Computed values

Q: What does PBEsol ΔSCF on r²SCAN+rVV10 geometries give for an In atom (bonded to 3 I, and to O of the surface) of intact adsorbed InI3 on α-cristobalite SiO$_2$(101) surface with 4.9 single silanol groups per nm² (at a coverage of 0.61/nm²) (remark: not checked against measurements)?
A: The core-level In 3d5/2 binding-energy shift (relative to In bonded to 3 I in gaseous InI3) is -1.07 eV.

Task: estimate the DFT-HSE06 result for Pt incorporated on the Si sublattice in 4H-SiC (P6$_3$mc) (4H polytype, charge -2, spin 1, on the hexagonal site of Si, about C3v symmetry, nucleus: Pt with 4 C at 2.09 to 2.13 Å, part of the defect and with the most spin) (remark: transition-metal guests' couplings missed their lab check; the ground state is unsure; much of the isotropic part may be the PAW potential's error; the orbital term is left out, and may be large).
Answer: isotropic ¹⁹⁵Pt hyperfine coupling a -458 MHz

Q: What does rev-vdW-DF2 give for the band of the antisymmetric C-H stretch of CH3 bonded to C (4 modes per cell) at the reacting site after the step ZnEt* → Zn* + Et* (earlier: ZnEt2 dissociates at its bond to Et) on bare Ru(0001) (1.0 nm² cell) (remark: the product may have lower forms)?
A: The mean length of the stretching bonds is 1.102 Å.

Q: What does PBEsol on rescaled r²SCAN geometries give for an unsupported 3.04-nm-thick nanosheet with (112) faces, made of tetragonal TaP (tantalum phosphide) (I4$_1$md) (thickness: 28 atomic layers, surfaces: nonequivalent, top termination: Ta) (remark: not checked against measurements)?
A: The excess energy over the bulk crystal (0 K) is 0.163 eV/atom and the excess energy per nominal surface area (0 K) is 2.55 J/m².

Q: What does DFT-r2SCAN give for a Zn atom (bonded to 4 O; 2.44 Å from the defect) at interstitial H (charge +1; as a hydroxyl; nearest metals Zn at 2.4 Å, Ga at 2.6 Å, Zn at 2.6 Å, Zn at 2.7 Å and In at 2.8 Å) in amorphous multicomponent oxide with In, Ga and Zn cations in a mole ratio of 5:1:6 (remark: such values missed their lab check; a learned potential made the glass; the sign means little, as η is near 1)?
A: The quadrupole coupling C_Q of ⁶⁷Zn is -11.9 MHz and the field-gradient asymmetry η is 0.92.

Q: What does DD-r²SCAN give for a pair made of Mg incorporated on the Hf sublattice and an O monovacancy in monoclinic HfO$_2$ (P2$_1$/c) (3-coordinate O site, mean O–Hf bond length 2.08 Å, spin-only moments 1 μB (charge +1) and 0 μB (charge 0)) (remark: one charge is never the lowest (negative U))?
A: The transition level above valence band (+1/0) is 1.23 eV and the transition level below conduction band (+1/0) is 5.35 eV.

Q: What does r²SCAN+rVV10//rev-vdW-DF2 give for the reaction Al(dmap)(CH3)2* → Al(CH3)2* + dmap* on Cu(111) (dmap: 1-dimethylamino-2-propoxide) (remark: this method puts whole depositions too far uphill)?
A: The reaction energy (each species adsorbed separately) is 0.60 eV.

Q: What does DFT-HSE06 give for a pair made of C incorporated on the N sublattice and Mg incorporated on the Al sublattice in w-AlN (charge +1, spin 1/2, about C1 symmetry, nucleus: Al with 3 N at 1.85 to 1.90 Å and 1 C at 2.25 Å, 2.25 Å from the atom with the most spin) (remark: this charge is never the stable one; the isotropic part lacks core polarization)?
A: The isotropic ²⁷Al hyperfine coupling a is 26.8 MHz and the axial ²⁷Al hyperfine coupling b (A∥ = a + 2b) is 6.78 MHz.

Task: estimate the HSE06 on r²SCAN geometries result for an O atom (bonded to 2 Ga and 1 Zn; 2.75 Å from the defect) at an O vacancy holding two H (charge 0; as two H on metals; the missing O was bonded to 4 Zn; nearest metals Zn at 1.6 Å, Zn at 1.8 Å, Zn at 2.3 Å, Zn at 2.6 Å and Zn at 3.4 Å) in amorphous oxide of Ga and Zn in the atomic ratio 1:2 (remark: such values missed their lab check; a learned potential made the glass; the sign means little, as η is near 1).
Answer: quadrupole coupling C_Q of ¹⁷O 5.23 MHz

Task: estimate the HSE06 on r²SCAN geometries result for an O atom (bonded to 2 In and 1 Ga; 3.52 Å from the defect) at an O vacancy holding one H (charge -1; as H on metal; the missing O was bonded to 2 Ga and 1 Zn; nearest metals Ga at 1.5 Å, Ga at 1.5 Å, Zn at 2.1 Å, Zn at 3.5 Å and Zn at 3.6 Å) in amorphous multicomponent oxide with In, Ga and Zn cations in a mole ratio of 1:4:1 (remark: such values missed their lab check; a learned potential made the glass; metals trap two of the electrons, and in HSE06 such forms are almost never as stable as charge +1).
Answer: quadrupole coupling C_Q of ¹⁷O 5.82 MHz

Task: estimate the RPBE//r²SCAN+rVV10 result for the reaction Al(CH3)3(g) → Al(CH3)2* + CH3* (dissociative adsorption; Al(CH3)2 goes to the As atom and CH3 to the Ga atom) at two bonded surface atoms (bare Ga and bare As) on clean GaAs(111)A-(2×2) surface (1.66 nm² surface cell) (remark: not checked against measurements).
Answer: adsorption energy before reaction (negative if bound) 0.25 eV and reaction energy (from the separated reactants to the product) -0.13 eV

Task: estimate the r²SCAN+rVV10 result for a neutral P atom on Si's site in clean Si(001)-2×1, strained by +1.5% in its plane (2.44 nm² cell) (remark: the reference's carrier lies at the surface, so it depends on that one's depth).
Answer: change in the cell's outward dipole (with P in the top atomic layer, from the slab with P in the ninth atomic layer) 0.71 e Å, change in the cell's outward dipole (with P in the second atomic layer, from the slab with P in the ninth atomic layer) 0.65 e Å, change in the cell's outward dipole (with P in the third atomic layer (between the dimer rows), from the slab with P in the ninth atomic layer) 0.61 e Å, change in the cell's outward dipole (with P in the third atomic layer (under a dimer row), from the slab with P in the ninth atomic layer) 0.63 e Å, change in the cell's outward dipole (with P in the fourth atomic layer (between the dimer rows), from the slab with P in the ninth atomic layer) 0.52 e Å and change in the cell's outward dipole (with P in the fourth atomic layer (under a dimer row), from the slab with P in the ninth atomic layer) 0.57 e Å

Q: What does RPBE//rev-vdW-DF2 give for the reaction Ir(EtCp)(chd)* → Ir(cyclo[C(CHCH3)CHCHCHCH])(chd)* + H* on Ir(211) precovered with 7.7 NH per nm² (1.82 nm² cell, chd: 1,3-cyclohexadiene)?
A: The energy of the transition state relative to the gas-phase reactant is 3.23 eV.

Task: estimate the r²SCAN-D4//ωB97X-D3(BJ) result for the bimolecular gas-phase addition step GeH$_4$ + RuO$_4$ → RuO$_2$(GeH$_3$O)(OH) (remark: not checked against measurements).
Answer: activation enthalpy at 298 K (from separated reactants, singlet path) 15.8 kJ/mol

Task: estimate the RPBE on r²SCAN geometries result for a Ni interstitial defect in tetragonal W$_2$N (tungsten nitride) (I4$_1$/amd) (remark: not checked against measurements; the host's order may not be its lowest; a lower, disordered structure isn't counted).
Answer: solution energy (against bulk Ni) 2.89 eV

Task: estimate the r²SCAN+rVV10 on rescaled r²SCAN geometries result for a C interstitial defect in cubic Mo$_3$Al intermetallic (Pm$\bar{3}$n) (C at the most stable site, with 4 Mo and 2 Al neighbors, relative to diamond) (remark: not checked against measurements).
Answer: solution energy (without zero-point energy) 2.61 eV

Task: estimate the DFT-r2SCAN result for interstitial H near the interface between nitrided SiO$_2$ and the polar faces of 4H-SiC (4.7 Å into the 4H-SiC from interface 2, the C face, (000-1), of 4H-SiC against nitrided SiO2, bonded to 1 C at charge +1, bonded to 4 Si at charge -1) (remark: one site in one model; a metastable level in HSE06; the same calculation in HSE06 missed its lab check).
Answer: transition level above valence band of 4H-SiC (+1/0) 1.89 eV

Task: estimate the r²SCAN+rVV10 on rescaled rev-vdW-DF2 geometries result for C* on Mo(100) (1.3 × 10¹⁴ C atoms/cm², lowest-energy position) (remark: the same calculation in rev-vdW-DF2 missed its lab check on pure metals).
Answer: adsorption energy (C taken from gaseous CH4 minus 2 H2, negative if exothermic) -0.09 eV

Task: estimate the DFT-r2SCAN result for an O atom (bonded to 3 In and 1 Zn; 3.46 Å from the defect) at an O vacancy holding two H (charge +2; as one H on metal and a hydroxyl; the missing O was bonded to 4 In; nearest metals In at 2.1 Å, In at 2.3 Å, In at 2.3 Å, In at 2.7 Å and Zn at 3.7 Å) in amorphous oxide of In and Zn in the atomic ratio 2:1 (remark: such values missed their lab check; a learned potential made the glass).
Answer: quadrupole coupling C_Q of ¹⁷O 1.73 MHz and field-gradient asymmetry η 0.89

Q: What does r²SCAN on r²SCAN+rVV10 geometries give for a W atom (bonded to 6 C) of intact adsorbed W(CO)6 on am-Al$_2$O$_3$ with a surface F concentration of 7.2 at./nm² (at a coverage of 0.90/nm²) (remark: one small patch, and a learned potential made the glass; the surface is metastable, as it has a lower form)?
A: The Bader charge of W (ground state) is 1.58 e, the Bader charge of W (with the core hole, counting its charge) is 1.33 e and the adsorbate's gain of Bader electrons with the core hole (which overstates the charge transfer) is 0.05.

Task: estimate the RPBE + harmonic transition-state theory on rescaled r²SCAN geometries and vibrations result for migration of the S interstitial in cubic W (Pm$\bar{3}$n) (P_S$_2$ = 1 bar, hypothetical dilute solution with compound formation suppressed) (remark: not checked against measurements).
Answer: log10 of the permeability in atoms/(m s) (100 °C) -40.8, log10 of the permeability in atoms/(m s) (400 °C) -14.9 and log10 of the permeability in atoms/(m s) (800 °C) -2.8

Q: What does harmonic transition-state theory on rev-vdW-DF2 give for the reaction Rh(CH2CHCHCH2)(Cp)* → Rh(CH2CHCHCH)(Cp)* + H* on Rh(111) precovered with 5.7 NH per nm² (surface cell area 1.57 nm²) (remark: this method missed its lab check on clean surfaces' barriers; an adsorbate's ring lies on the surface, and has nearly left its metal; an adsorbed state may be short-lived; may be too fast, as any rise to the separated fragments isn't counted)?
A: The log10 of the forward rate constant in s⁻¹ (200 °C) is 5.3, the log10 of the forward rate constant in s⁻¹ (300 °C) is 6.7 and the log10 of the forward rate constant in s⁻¹ (400 °C) is 7.6.

Q: What does DFT-PBEsol give for O diffusion along a Σ9 symmetric tilt grain boundary in bcc Nb with (114) boundary plane and [1$\bar{1}$0] tilt axis (remark: the same calculation in r2SCAN missed its lab check)?
A: The activation energy including any defect formation (along [1-10]) is 1.03 eV, the activation energy including any defect formation (along [22-1]) is 1.13 eV, the activation energy in the easiest direction minus the bulk's is -0.05 eV and the activation energy in the easiest direction minus the bulk's, plus the segregation energy is -0.04 eV.

Task: estimate the DFT-r2SCAN result for a pair made of Ge incorporated on the La sublattice and Si incorporated on the La sublattice in A-La$_2$O$_3$ (charge 0, atom: Si with 4 O at 1.64 to 1.67 Å, part of the defect).
Answer: Bader charge of Si (ground state) 3.18 e

Task: estimate the DD-PBE0 on r²SCAN+rVV10 geometries result for the 8-formula-unit perovskite SrHfO$_3$ cell containing 1 W in place of Hf and 1 vacant Sr site (most favorable arrangement found, P1 symmetry, no external stress) (remark: not checked against measurements).
Answer: calculated band gap 4.38 eV

Q: What does DD-PBE0 on HSE06 geometries give for a pair made of C incorporated on the O sublattice and Hf incorporated on the Zr sublattice in monoclinic ZrO$_2$ (charge +3, spin 1/2, on the O site with 3 Zr at a mean 2.09 Å, about C1 symmetry, nucleus: O with 1 C at 1.38 Å and 2 Zr at 2.21 to 2.22 Å, 1.38 Å from the atom with the most spin)?
A: The isotropic ¹⁷O hyperfine coupling a is -10.3 MHz, the axial ¹⁷O hyperfine coupling b (A∥ = a + 2b) is -18.6 MHz, the quadrupole coupling eQVzz/h of ¹⁷O is -7.20 MHz and the net spin on the atom (in its Voronoi cell) is 0.107 electrons.

Q: What does r²SCAN with a full core hole give for an O atom (neighbours In at 2.10 Å (which has 5 O), In at 2.11 Å (6 O), In at 2.14 Å (5 O), In at 2.34 Å (6 O); 2.11 Å from the defect) at an O vacancy (charge +2; the missing O was bonded to 4 In; nearest metals In at 2.1 Å, In at 2.4 Å, In at 2.6 Å, In at 3.1 Å and In at 3.1 Å) in amorphous In-Zn oxide (In:Zn = 5:1) (1 eV broadening, energy scale calibrated to ZnO's measured peak) (remark: such values missed their lab check; a learned potential made the glass)?
A: The onset of the O K-edge absorption (where the cross-section reaches 0.25 Mb) is 531.79 eV, the centroid of the O K-edge absorption (over 528 to 548 eV) is 538.48 eV, the peak energy of the O K-edge absorption (1st of 3 peaks) is 533.6 eV, the peak energy of the O K-edge absorption (2nd of 3 peaks) is 539.5 eV and the peak energy of the O K-edge absorption (3rd of 3 peaks) is 542.8 eV.

Q: What does TASK on r²SCAN geometries give for Zn2SnO4 (P4122) with Zr on 3.12% of the Zn sites (7.7×10²⁰ cm⁻³) (periodic array of neutral dopants, site beside 6 O, at the undoped r2SCAN lattice, site symmetry 2, no spin-orbit coupling) (remark: the same calculation in HSE06 missed its lab check; another form is close in energy, and other methods may prefer it)?
A: The rise of the absorption edge (undoped host with as many electrons in rigid bands) is 1.284 eV, the optical effective mass (undoped host with as many electrons in rigid bands) is 0.487 m_e and the unscreened plasma energy (undoped host with as many electrons in rigid bands) is 2.09 eV.

Q: What does r²SCAN ΔSCF on r²SCAN+rVV10 geometries give for a surface Ga atom (bonded to 3 N, and to Mo of the adsorbate; level with the adsorbate-free surface's top heavy atom) beside intact adsorbed Mo(CO)6 on bare GaN(10-10) (coverage 1.01 per nm²) (remark: its lab check passed, but had no case like this)?
A: The core-level Ga 2p3/2 binding-energy shift (relative to the substrate's own line) is 0.97 eV, the initial-state part of the Ga 2p3/2 shift (relative to the substrate's own line) is 1.18 eV and the final-state (screening) part of the Ga 2p3/2 shift (relative to the substrate's own line) is -0.21 eV.

Task: estimate the HSE06 ΔSCF on r²SCAN+rVV10 geometries result for a C atom (in a molecule with no bond to the surface; bonded to 3 H and C; one of 4 alike) of intact adsorbed Si(OEt)4 on β-Si$_3$N$_4$(0001) (6.0 NH$_2$/nm², 6.0 NH/nm²) (at a coverage of 0.67/nm²) (remark: its lab check passed, but had no case like this).
Answer: core-level C 1s binding energy (from the vacuum level of the adsorbate-free surface, calibrated to one measured line) 289.76 eV

Q: What does DFT-PBEsol give for B-for-Si substitutional defect at the coincidence heterointerface between C54 TiSi$_2$(001) and N-terminated wurtzite AlN(000$\bar{1}$) (one solute atom per 0.79 nm², matched at 4:9 surface cells, rotated by 0.1°, AlN strained by 2.5% and 1.9%, with a the shortest axis and c the longest) (remark: not checked against measurements; an idealized interface, with no sites tried inside the AlN; a lower, rearranged form isn't counted; the solute relaxes over 1 Å off that site)?
A: The segregation energy from a substitutional site in bulk TiSi2 (negative if bound) (most stable site) is -0.74 eV.